r2SCAN+rVV10 predicts that the band of the bend of OH bonded to Hf (mixed with the torsion of OH bonded to Si; one mode per cell) at the reacting site after the step Hf-O-H* + AlMe3 → Hf-O-AlMe2* + CH4 (earlier: HfCl4 binds at O-H and loses Cl as HCl, then H2O replaces the grafted group's Cl with OH, releasing HCl (three times)) on α-cristobalite SiO2(101) surface with 4.9 single silanol groups per nm² (1.6 nm² per periodic cell) (remark: such values missed their lab check in r2SCAN+rVV10; the product may have lower forms; less sure, as it couples to atoms that were held) has a harmonic wavenumber of 470 cm-1 and a harmonic wavenumber with D in place of H of 363 cm-1.
r2SCAN+rVV10 gives a gain peak (mostly the rock of CH3 bonded to N; the lower in wavenumber of 2 such) in the infrared difference spectrum (after less before, reacting groups only, field normal to the surface, 20 cm-1 line width) of the step SiMe2(NMe2)2 → SiMe2(NMe2)* + NMe2* on bare monoclinic HfO2(-111) (1.3 nm² cell) (remark: such values missed their lab check in r2SCAN+rVV10; the product may have lower forms) a harmonic wavenumber of 1140 cm-1.
PBEsol predicts that the band of the antisymmetric deformation of CH3 bonded to N (4 modes per cell) at the reacting site after the step N-Hf(NH2)(NMe2)2* + NH3 → N-Hf(NH2)2(NMe2)* + HNMe2 (earlier: Hf(NMe2)4 binds at N-H and loses NMe2 as HNMe2, then NH3 replaces the grafted group's NMe2 with NH2, releasing HNMe2) on β-Si3N4(0001) with 6.0 NH2/nm² and 6.0 NH/nm² (1.5 nm² per periodic cell) (remark: such values missed their lab check in r2SCAN+rVV10; another conformer than in r2SCAN+rVV10; the product may have lower forms) has a harmonic wavenumber (intensity-weighted mean) of 1404 cm-1.
rev-vdW-DF2 gives the band of the rock of SiH2 bonded to Cl and Ge (one mode per cell) at the reacting site after the step SiH2Cl2(g) → SiH2Cl* + Cl* (at two bonded surface atoms (bare Si and bare Ge)) on otherwise H-passivated (110) surface of Si (1.3 nm² per periodic cell) (remark: the product may have lower forms) a harmonic wavenumber of 453 cm-1.
r²SCAN gives B on C's site next to B on Si's site in 3C-SiC (space group F-43m) (3C polytype, charge +1, C3v symmetry, local vibrational mode: the 2nd highest of 2, mostly of atoms other than the defect's B and B, 2-fold degenerate, in a phonon gap) (remark: its lab check passed, but had no case like this; a nearby empty level may soften the modes too much; may depend on the cell's size and k-points) a harmonic wavenumber of 667 cm-1, a harmonic wavenumber (from the fewer displacements used to compare functionals) of 670 cm-1 and a harmonic wavenumber (¹⁰B in place of ¹¹B at both of the defect's B) of 670 cm-1.